Computed values

Within DD-PBE0 on HSE06 geometries, Ti on Si's site next to interstitial F in 4H-SiC [P63mc] (4H polytype, charge 0, spin 1/2, on the quasi-cubic site of Si, about Cs symmetry, nucleus: C with 4 Si at 1.91 to 1.99 Å and 1 Ti at 2.20 Å, 2.2 Å from the atom with the most spin) (remark: this charge is never the stable one) is found to have an isotropic ¹³C hyperfine coupling constant of -8.44 MHz, a dipolar ¹³C hyperfine coupling constant T (A∥ = a_iso + 2T) of 4.31 MHz and a Voronoi atomic spin population ρ of 0.057 electrons.
Substitutional Mg paired with substitutional Be in cubic diamond (C) (charge -1, spin 1/2, about Cs symmetry, nucleus: C with 4 C at 1.49 to 1.55 Å, 1.49 Å from the atom with the most spin) was studied in DD-PBE0 on HSE06 geometries, where its isotropic ¹³C hyperfine coupling constant equals -15.7 MHz, its dipolar ¹³C hyperfine coupling constant T (A∥ = a_iso + 2T) equals 1.00 MHz and its Voronoi atomic spin population ρ equals -0.003 electrons.